Au3 cluster adsorbed on clean RuO<sub>2</sub>(110), lowest heaped or upright form by PBEsol (remark: the slab's magnetism may be an artefact) -> shortest intracluster Au–Au distance 2.56 angstrom, nearest-neighbor distance to a surface O atom 2.03 angstrom, Bader net charge on the supported cluster (positive = electron-deficient) 0.46 e, net spin magnetization of the cluster by Hirshfeld partitioning 0.0 Bohr magnetons, cluster adhesion energy referenced to the unrelaxed gas-phase cluster in its supported shape (positive means bound) 4.16 eV